First-principles data

Crystal  Symmetry  Method  Remark  Highest phonon wavenumber at q = 0 (without LO–TO splitting) [1/cm]
Fe3Co2Ni7  P-4m2  SevenNet-0 (machine-learned potential)  without LO-TO splitting  273